DFT results

| compound | case | functional | remark | standard deviation of the site-dependent formation energy for the charge state q = 0 [eV] | standard deviation of the site-dependent formation energy for the charge state q = -2 [eV] |
|---|---|---|---|---|---|
| O interstitial defect in a low-density amorphous InGaZnO4 network (4.75 g cm⁻³) | electron chemical potential at the CBM, ½O2 as the reservoir | HSE06 hybrid DFT | a learned potential made the glass; not checked against measurements, and a related check on crystals missed | 0.20 | 0.32 |